DFT results

LDA predicts that orthorhombic Cd$_{2}$Se$_{3}$Sn$_{2}$Te (Pmmm) (+1.5% isotropic strain within the (001) plane) has a D(E) averaged from about 0.2 eV below to about 0.2 eV above E$_{F}$ of 0.197 states/eV per atom.

GGA-PBE predicts that monoclinic La$_{4}$O$_{9}$Y$_{2}$ (C2/m) ((001) biaxial strain, ε$_{∥}$ = +3%, ε$_{⊥}$ = 0) has a hole conductivity effective mass (directional harmonic mean) of 1.511 m_0, a strain energy of 18.45 meV per atom and a mean in-plane normal stress in the tension-positive convention of 5.948 GPa.

PBE+D3(BJ) gives trigonal Se$_{2}$Ti (P$\bar{3}$m1) (in the unit cell of SnSe$_{2}$) (remark: doubtful) a D(E) averaged from about 0.2 eV below to about 0.2 eV above E$_{F}$ of 0.300 states/eV per atom.

r²SCAN gives ceria (CeO$_{2}$) (strained +4.5% in shear between [110] and [001]) a strain energy of 4.760 meV per atom and a tangential stress of 2.521 GPa.

r²SCAN predicts that MgIn (Pm-3m) has a D$_{calc}$ of 5.066 g cm⁻³, an avg. NN distance r$_{NN}$ of 3.094 Å, an a-axis lattice constant of 3.573 Å and a mean bond length between the In site and its 8 nearest neighbours of 3.094 Å.

RPBE predicts that cubic BaO$_{3}$Zr (+1% strain along the [111] axis, no transverse cell relaxation) has a strain energy of 1.181 meV per atom and an axial stress under uniaxial loading (tensile positive) of 2.447 GPa.

r²SCAN predicts that tetragonal KO$_{6}$ScZr$_{2}$ (P4/mmm) has a volume per atom of 13.5 Å3/atom.

HSE06@PBE gives monoclinic Cd$_{2}$GeN$_{4}$Si (Pc) a calculated band gap E$_{g}$ of 2.29 eV.

optB88-vdW predicts that orthorhombic H$_{3}$HfV (Cmcm) has a net spin moment of 0.12 μ_B/atom.

GGA-PBEsol predicts that cubic BiO$_{3}$Ti (Pm$\bar{3}$m) has a D(E) averaged from about 0.2 eV below to about 0.2 eV above E$_{F}$ of 0.478 states/eV per atom, a G$_{Hill}$ of 47.06 GPa, an E$_{VRH}$ of 130.6 GPa, an elastic tensor component C$_{11}$ of 308.2 GPa, an elastic tensor component C$_{12}$ of 136.7 GPa and an elastic tensor component C$_{44}$ of 30.75 GPa.

GGA-PBE predicts that orthorhombic CPbSiSn (Pmm2) has a D(E) averaged from about 0.2 eV below to about 0.2 eV above E$_{F}$ of 0.259 states/eV per atom and an average Fermi velocity of 8.672 10⁵ m/s.

PET-OMat-S (machine-learned potential) predicts that monoclinic AsGa$_{5}$NP$_{3}$ (Cm) has a minimum optical phonon frequency ω$_{min}$ at the Γ point (imaginary modes negative) of 68.17 cm^-1.

GGA-PBEsol gives hexagonal AuInTe (P6$_{3}$/mmc) (remark: without LO-TO splitting) a maximum zone-center phonon frequency (no LO-TO splitting) of 139 cm^-1.

GGA-PBE gives trigonal C$_{2}$Cs$_{2}$Pt (P$\bar{3}$m1) (+4.5% strain along the [0001] axis, no transverse cell relaxation) a calculated band gap E$_{g}$ of 1.62 eV.

GGA-PBE predicts that a freestanding sheet of AsInS$_{4}$ (+2% equibiaxial in-plane strain) (remark: doubtful: the average over energy may be far from the value at the Fermi level itself, and can even change the other way) has a D(E) averaged from about 0.2 eV below to about 0.2 eV above E$_{F}$ of 0.394 states/eV per atom.

WC predicts that Ba2SrTi3O9 (Pm) (remark: doubtful) has a hole conductivity effective mass (directional harmonic mean) of 1.183 m_0.

r2SCAN+rVV10 predicts that cubic O$_{2}$V (Fm$\bar{3}$m) has a net spin moment of 0.33 μ_B/atom.

PBE+D3(BJ) gives AuInH4 (Cmmm) a heat of formation of 0.33 eV atom⁻¹.

GGA-PBE gives Y6AlGaN8 (C2/m) a calculated lowest direct bandgap of 0.862 eV.

LDA predicts that MnFe2Pt2Ni7 (Pmmm) (on the lattice of MnFe2Co2Ni7) has a net spin moment of 1.13 μ_B/atom.

GGA-PBEsol gives CsCd4As3 (P4/mmm) a calculated lowest direct bandgap of 0.158 eV.

GGA-PBEsol predicts that Cu3PAs (P-6m2) has a volume per atom of 16.9 Å3/atom.

GGA-PBE predicts that frankdicksonite (BaF$_{2}$) (-2% isotropic strain within the (110) plane) has a strain energy of 5.449 meV per atom and a mean in-plane normal stress in the tension-positive convention of -1.915 GPa.

CHGNet 0.3.0 (machine-learned potential) predicts that monoclinic CdMg$_{2}$O$_{4}$Zn (C2/m) (-2% isotropic strain within the (100) plane) has a volume per atom of 10.7 Å3/atom.